When ordered W₀.₅Mo₀.₅O₃ [Amm2, orthorhombic] (uniaxial [010] strain of +3%) is calculated with r2SCAN meta-GGA, the energy relative to the unstrained cell is 3.847 meV/atom and the uniaxial stress, positive in tension is 3.022 GPa.
When Mo₂SSe₂Te [P3m1, trigonal] (ordering with P3m1 symmetry, 4% of pairs unlike) is calculated with MACE-MPA-0+D3(BJ) (machine-learned potential), the volume is 20.6 Å³/atom.